Calculated properties

| Crystal | System | Functional | Remark | Thermodynamically stable charge state for all Fermi levels in the gap of amorphous InGa₃Zn₂O₈ [e] |
|---|---|---|---|---|
| In_Al defect near the interface between amorphous Al₂O₃ and the amorphous InGa₃Zn₂O₈ beneath it | distance to interface 2 = 1.3 Å, in a-Al₂O₃, O coordination number 4 | TASK | one site in one model; shallow levels aren't counted | 0.00 |